Computed values

Task: estimate the WC result for ordered Sn0.25Si0.75O2 (Fmm2, No. 42) (remark: doubtful).
Answer: hole effective mass m_h* harmonically averaged over directions 1.868 mₑ

Q: What does SCAN give for MgAl2ZrO6 (P4/mmm, No. 123) (remark: doubtful)?
A: The hole effective mass m_h* harmonically averaged over directions is 1.637 mₑ.

Q: What does LDA give for niobium pentoxide (Nb2O5) (Pmmn, No. 59) (+2.25% (010) biaxial strain)?
A: The hole effective mass m_h* harmonically averaged over directions is 2.110 mₑ, the ΔE vs. the undeformed cell is 10.90 meV/atom and the avg. in-plane stress (+ = tension) is 5.697 GPa.

Q: What does LDA give for Pb3HfZr2O9 (P3m1, No. 156)?
A: The hole effective mass m_h* harmonically averaged over directions is 0.863 mₑ.

Q: What does PBE+D3(BJ) give for ordered AlP0.8As0.2 (Imm2, No. 44) (uniaxial [100] strain of -3%)?
A: The hole effective mass m_h* harmonically averaged over directions is 0.412 mₑ.

Q: What does mBJ give for ordered SnGe0.5Si1.5N4 (Pm, No. 6) (remark: doubtful)?
A: The hole effective mass m_h* harmonically averaged over directions is 2.468 mₑ.

Task: estimate the PBEsol result for Ba2SnTiO6 (Amm2, No. 38) (uniaxial [001] strain of +0.5%) (remark: doubtful).
Answer: hole effective mass m_h* harmonically averaged over directions 1.128 mₑ

Q: What does PBE give for YScTa2O8 (C2, No. 5) (under +6.75% shear between [100] and [010]) (remark: doubtful)?
A: The hole effective mass m_h* harmonically averaged over directions is 2.304 mₑ.

Q: What does PBEsol give for Pb2F2ClBr (P4mm)?
A: The hole effective mass m_h* harmonically averaged over directions is 1.302 mₑ.

Task: estimate the r2SCAN result for ordered SrZr0.5Hf0.5O3 (P4/mmm, No. 123) (16 GPa) (remark: doubtful).
Answer: hole effective mass m_h* harmonically averaged over directions 1.188 mₑ

Q: What does PBEsol give for ordered Na0.5Li0.5YS2 (P1, No. 1) (ordered P1 structure) (remark: doubtful: it relaxed to a cell whose proportions differ from the given one's by over 8%)?
A: The hole effective mass m_h* harmonically averaged over directions is 1.370 mₑ and the energy relative to the ordered C2/m structure is 30.72 meV/atom.

Task: estimate the r2SCAN result for PbSi9 (I-4, No. 82) (under +3.6% shear between [110] and [001]).
Answer: hole effective mass m_h* harmonically averaged over directions 0.219 mₑ, ΔE vs. the undeformed cell 6.370 meV/atom and shear stress 2.626 GPa

Task: estimate the LDA result for ordered ScIn0.5Ga0.5O3 (R3, No. 146) (uniaxial [1-100] strain of -1.5%) (remark: doubtful).
Answer: hole effective mass m_h* harmonically averaged over directions 1.679 mₑ

Q: What does r2SCAN give for matlockite (PbFCl) (P4/nmm) (at 1 GPa) (remark: doubtful)?
A: The hole effective mass m_h* harmonically averaged over directions is 0.968 mₑ.

Q: What does LDA give for ordered SnSiTe2.25S0.75 (P1, No. 1)?
A: The hole effective mass m_h* harmonically averaged over directions is 0.681 mₑ.

Task: estimate the rev-vdW-DF2 result for Sn2OF2 (C2/m, No. 12).
Answer: hole effective mass m_h* harmonically averaged over directions 0.701 mₑ